According to PET-OMAD-S (machine-learned potential), Pb3ZnSTeSe2 [No. 38] has a Debye temperature from elastic constants of 145.5 K.